Q: What does r²SCAN give for the Nb_W defect in tungstenite (WS2) (space group P63/mmc, No. 194) (2H polytype, at the measured lattice, charge -1, atom: S with 2 W at 2.40 Å and 1 Nb at 2.44 Å, 2.4 Å from the defect)?
A: The ground-state Bader charge of S is -0.74 e and the S Bader charge variation ΔQ with respect to the perfect lattice is -0.06 e.

Task: estimate the rev-vdW-DF2 result for the reaction cyclo[CH(O)CHCHCHCHCH]* → cyclo[CCH(O)CHCHCHCH]* + H* on Ru(10-11).
Answer: TS C···H distance (bond cleavage) 1.66 angstrom, imaginary frequency of the transition state (magnitude, rigid slab) 858 1/cm, total net Bader charge of the adsorbed species in the TS geometry -1.09 e and ZPE correction to the forward barrier -0.18 eV

Q: What does LAK on r2SCAN geometries give for an O atom (bonded to 1 In, 1 Ga and 1 Zn; 3.42 Å from the defect) at interstitial H (charge +1; as a hydroxyl; nearest metals Zn at 2.5 Å, In at 2.6 Å, In at 2.6 Å, In at 2.7 Å and Ga at 2.9 Å) in a-InGaZnO4 at a low density of 5.53 g/cm³ (remark: such values missed their lab check; a learned potential made the glass)?
A: The ¹⁷O quadrupole coupling C_Q (eQV_zz/h) is 4.52 MHz.

Task: estimate the GGA-PBEsol result for the band of the bend of OH bonded to Si (mixed with the Si-O stretch of OH bonded to Si; motion of the slab's own bonds; the lower in wavenumber of 2 such; one mode per cell) at the reacting site before the step O-H* + SiH2I2 → O-SiH2I* + HI on amorphous SiO2 with 4.1 OH per nm² (1.5 nm² cell) (remark: not checked against measurements; one small patch, and a learned potential made the glass; less sure, as it couples to atoms that were held).
Answer: IIR per cell (E ⊥ surface) 21 km/mol

Q: What does harmonic transition-state theory on RPBE//rev-vdW-DF2 give for the reaction Co(iPr-amd)2* → Co(CH3CH(CH3)NC(CH2)NCH(CH3)CH3)(iPr-amd)* + H* on Si-terminated CoSi2(111) (iPr-amd: N,N'-diisopropylacetamidinate) (remark: may be bound too weakly, as this method favours another spin)?
A: The log10 kb (s⁻¹ per site, unit coverages) at 300 °C is 0.8 and the log10 of the reaction probability per gas-surface collision at 300 °C is -25.8.

Q: What does RPBE give for Au3Cd (space group Pm-3m, No. 221) (remark: not checked against measurements)?
A: The areal ballistic conductance for transport normal to the (001) plane is 0.811 ×10¹⁵ S/m², the areal ballistic conductance for transport normal to the (110) plane is 0.848 ×10¹⁵ S/m², the areal ballistic conductance for transport normal to the (111) plane is 0.823 ×10¹⁵ S/m² and the direction-averaged specific Sharvin conductance is 0.825 ×10¹⁵ S/m².

Task: estimate the ωB97M-V//ωB97X-D3(BJ) result for the gas-phase ion-pair formation e⁻ + Mo(OMe) → Mo⁺ + OCH3⁻ + e⁻ (remark: not checked against measurements).
Answer: thermochemical onset at 0 K 8.46 eV

Q: What does TASK give for an O-vacancy defect near the Hf0.5Zr0.5O2(100) (orthorhombic)/SiO2 (amorphous) interface (5.8 Å deep in the a-SiO2 layer measured from interface 2, bonded to 2 Si) (remark: one site in one model; the same calculation in HSE06 missed its lab check)?
A: The effective correlation energy U_eff at charge state +1 is -0.45 eV.

Q: What does ωB97M-V/SMD//B3LYP-D4 give for the aqueous cleavage of the Al-O bond of [Al(OH)3-OSi(OH)3]⁻ (a cluster model of a silicate of Al) by acid hydrolysis with H3O⁺ (microsolvated by 3 additional H2O, c(etchant) = 1 mol/L, bond hydrolysis) (remark: this method missed its lab check; includes the metal's uptake of water; the metal may hold too few waters; forms with a further bridge, which can be much lower, were left out)?
A: The electronic energy of the entrance-channel complex relative to the separated-reactant asymptote is -102.9 kJ mol⁻¹, the electronic barrier to Al–O bond scission measured from the separated reactants is -58.2 kJ mol⁻¹ and the electronic energy of the post-reactive complex measured from the reactants at infinite separation is -79.3 kJ mol⁻¹.

Q: What does RPBE give for an N dangling bond (backed by two Si) near the interface of Si3N4 on the polar faces of Al0.25Ga0.75N (2.7 Å into the amorphous Si3N4 from interface 1, the metal face, (0001), of Al0.25Ga0.75N against Si3N4, total charge 0, reaction: N• + H2 → N-H + H) (remark: one path at one site in one model; the released atom ends up bonded, not free; not checked against measurements)?
A: The barrier for the forward reaction is 0.18 eV, the reverse barrier is 1.50 eV and the reaction energy (negative = exothermic) is -1.31 eV.

Q: What does HSE06 ΔSCF give for a Si atom (bonded to 1 F at 1.58 Å and 3 O at 1.58 to 1.62 Å; bonded to the added F; 4.4 Å into the amorphous SiO2 from the interface) at an O vacancy with added F (charge 0; spin moment 1 μB; 3.8 Å into the amorphous SiO2 from the interface) in a stack of SiO2 on Si0.75Ge0.25(001) strained to Si (remark: atoms' shifts narrowly missed their lab check; one small model of the interface; the alloy is an ordered stand-in; the mean of any spin-split line; the frozen core made Si's shifts 12% too large in test molecules; includes this model's interface dipole)?
A: The Si 2p binding energy shift referenced to the average in the interior of defect-free Si0.75Ge0.25 is 4.40 eV.

Task: estimate the RPBE result for diffusion of the pair of substitutional Cu and a vacancy on N sites in bulk rock-salt TiN (remark: not checked against measurements).
Answer: barrier to migration 2.56 eV

Task: estimate the optB88-vdW//rev-vdW-DF2 result for the reaction CH2N* → CH2* + N* on Si-terminated tetragonal MoSi2(112) (remark: the same calculation in rev-vdW-DF2 missed its lab check; the surface itself rearranges).
Answer: Ea from the adsorbed reactant 0.86 eV

Task: estimate the RPBE//rev-vdW-DF2 result for Ir(CH2CHCH2)(CO)3 on Ir(111) (remark: the same calculation in rev-vdW-DF2 missed its lab check; a bond is so stretched that an adsorbate may be little more than its pieces; a ligand is bound by another atom than usual; some starts fell apart, so it may be short-lived).
Answer: E_ads (negative if bound) -1.80 eV and energy of formation from Ir(s), CH4(g), H2O(g) and H2(g) 8.13 eV

Task: estimate the HSE06 result for the Ru_i defect in m-HfO2 (charge -1, spin 1/2, about C1 symmetry, nucleus: O with 1 Ru at 2.11 Å and 4 Hf at 2.13 to 2.35 Å, 2.11 Å from the atom with the most spin) (remark: this charge is never the stable one).
Answer: isotropic ¹⁷O HFCC -9.12 MHz, ¹⁷O dipolar hyperfine coupling T (A∥ = a_iso + 2T) -0.83 MHz, quadrupolar coupling constant χ of oxygen-17 -2.67 MHz, quadrupole asymmetry parameter 0.66, net unpaired spin inside the atomic Voronoi polyhedron 0.002 electrons and spin-up minus spin-down s occupation in the atom's PAW sphere 0.001 electrons

Task: estimate the GGA-PBEsol result for the O_N substitution in the TiN(001)/amorphous ZrO2/TiN(001) sandwich (interface 1, first electrode layer from the oxide, 5 titanium neighbours, N = 8.6×10¹³ cm⁻²) (remark: one site in one model; not checked against measurements).
Answer: E_f at the electrode's EF (O2 and N2 molecule references) -2.11 eV

Task: estimate the optB88-vdW on rev-vdW-DF2 geometries result for an ordered monolayer of the phosphonic acid C18H39O3P (R-PO(OH)2 → RPO3H* + H*, R = octadecyl, H* on a surface anion) on bare anatase TiO2(101) (remark: this kind of calculation missed its lab check; at one density or more, protons moved, so the layer isn't quite the equation's product).
Answer: optimal packing density among 2.58, 3.45 and 5.17 (lowest energy per molecule) 2.58 molecules/nm²

Task: estimate the HSE06//r2SCAN+rVV10 result for the removal of one surface atom as H2O(g) on restructured, hydroxylated h-La2O3(0001) surface bearing OH, after uptake of 5.0 HCl molecules per nm² (surface area of 1.20 nm² per cell) (remark: not checked against measurements; a rebuilt layer, which a real surface needn't reach; an upper bound).
Answer: energy required for removal at the least strongly held site found, any ligands being taken from the surface 1.29 eV

Task: estimate the dielectric-dependent range-separated hybrid r2SCAN result for free-standing 2H-WSe2 monolayer with an adsorbed O atom (remark: a charge is only barely stable).
Answer: stable charge state at midgap Fermi level 0.00 e, upper limit of the stable charge-state range 0.00 e and stable charge state, min. -1 e

Q: What does binary-encounter-Bethe (BEB) theory on Hartree-Fock orbitals with an ωB97M-V threshold give for gaseous AlBr3(OMe2) (name: tribromo(dimethyl ether)aluminium) (remark: not checked against measurements)?
A: The maximum total electron-impact ionization cross section is 20.9 Å² and the electron energy at the peak of the ionisation cross section is 67 eV.

Q: What does scalar-relativistic LDA give for an isolated system of one neutral magnesium atom and one neutral yttrium atom (lowest electronic state found, unrestricted calculation) (remark: unlike r2SCAN's)?
A: The net number of unpaired spins at a separation of 1 Å is 1, the net number of unpaired spins at a separation of 1.5 Å is 1, the net number of unpaired spins at a separation of 1.6 Å is 1, the net number of unpaired spins at a separation of 1.8 Å is 3, the net number of unpaired spins at a separation of 2 Å is 3 and the net number of unpaired spins at a separation of 2.2 Å is 3.

Q: What does one-shot HSE06 on r2SCAN+rVV10 orbitals and geometries give for a free-standing (001) film of 6 cation layers cut from polar orthorhombic (Pca21) ZrO2 (polar axis c, with 1 × (O replaced by NH) on each face per 27 Å² cell, faces named by its polarization as cut) (remark: not checked against measurements)?
A: The bulk energy difference ΔE, parent phase minus monoclinic (P21/c) phase is 62.4 meV per cation.

Q: What does RPBE ΔSCF on r2SCAN+rVV10 geometries give for an O atom (in OH; bonded to H, and to 3 Mo of the surface; one of 2 alike) of reacted H2O2 (split into 2 × OH (on Mo)) on uncovered (110) face of molybdenum (θ = 0.89 nm⁻²) (remark: other products may be lower)?
A: The O 1s binding energy (referenced to the Fermi level, calibrated to one measured line) is 532.35 eV.

Q: What does ωB97X-D3(BJ) give for gaseous Ta(NtBu)(NEt2)2⁺ (singlet, rearranged, cation of: (tert-butylimido)bis(diethylamido)tantalum)?
A: The zero-point vibrational energy is 11.102 eV.